Task: estimate the r2SCAN with HSE06 band edges result for a Tl₃Ni gate on a-HfO₂ (remark: a learned potential made the glass; doubtful).
Answer: hole barrier 3.99 eV

Task: estimate the r2SCAN+rVV10 result for WSi₂(001) on a Ca₃AsN(001) substrate, lattice match 4 (remark: this method failed a lab check: work of separation).
Answer: work of separation 1.78 J/m²

Task: estimate the r2SCAN+rVV10 result for the Pt(111)/orthorhombic perovskite-structured NaTaO₃(001) interface (remark: this method failed a lab check: a work of adhesion's change between two substrates).
Answer: work of separation 0.930 J/m², work of adhesion (at most twice the metal's surface energy) 0.931 J/m² and contact angle 124 degrees

Q: What does r2SCAN+rVV10 with HSE06 band edges give for MgAl₂C₂(0001) grown on ZnO(0001)B, lattice match 3?
A: The valence offset (film less substrate) is 2.16 eV and the conduction offset (film less substrate) is 2.17 eV.

Task: estimate the r2SCAN+rVV10 with HSE06 band edges result for TiO₂(101) [P4₂/mnm] grown on MgB₄(001), lattice match 3.
Answer: valence offset (film less substrate) -2.82 eV and conduction offset (film less substrate) -0.123 eV

Task: estimate the r2SCAN+rVV10 with HSE06 band edges result for SrZrN₂(101̄4) grown on cubic GeTe(110).
Answer: valence offset (film less substrate) -1.26 eV and conduction offset (film less substrate) -0.398 eV

Q: What does r2SCAN+rVV10 with HSE06 band edges give for hexagonal BN(0001) grown on Ge(111)?
A: The valence offset (film less substrate) is -2.71 eV and the conduction offset (film less substrate) is 2.13 eV.

Q: What does DFT (r2SCAN) give for Ca₂Ni₆P₅ (I4/mmm)?
A: The mass that the first step takes up as Mg is 4.1 %.

Q: What does r2SCAN+rVV10 give for a vertical HfSe₃/HfS₂ heterostructure of monolayers?
A: The binding energy is 15.2 meV/Å², the spacing is 3.43 Å and the interface dipole is -0.112 eV.

Q: What does r2SCAN+rVV10 give for ThSe(100) on a HfS₂(0001) substrate?
A: The shortest distance across is 2.70 Å and the interface dipole is -2.36 eV.

Q: What does r2SCAN+rVV10 give for P-3m1 HfS2(0001) on I-42m Ag2BaGeS4(110)?
A: The work of separation is 0.387 J/m², the shortest distance across is 2.47 Å and the interface dipole is 0.766 eV.

Q: What does r2SCAN+rVV10 with HSE06 band edges give for Ca₃SiO(110) grown on Bi₂O₂Se(112)?
A: The valence offset (film less substrate) is 1.72 eV and the conduction offset (film less substrate) is 1.32 eV.